compound  symmetry  system  method  result
orthorhombic lead zirconate  -  substitutional vanadium impurity at the Pb site, 4h site, CN = 8 (O), d_avg = 2.73 Å  r2SCAN  shortest V–O bond length, q = 0 2.08 angstrom; off-centre displacement of the V atom at charge 0 0.61 angstrom; shortest V–O bond length, q = -2 2.06 angstrom; off-centre displacement of the V atom at charge -2 1.34 angstrom
ZrSiO4  I41/amd  vanadium (V, which isn't a vacancy) on Si's site  DD-RSH-CAM  shortest V–O bond length, q = +1 1.67 angstrom; off-centre displacement of the V atom at charge +1 0.00 angstrom; shortest V–O bond length, q = 0 1.75 angstrom; off-centre displacement of the V atom at charge 0 0.00 angstrom; shortest V–O bond length, q = -1 1.83 angstrom; off-centre displacement of the V atom at charge -1 0.00 angstrom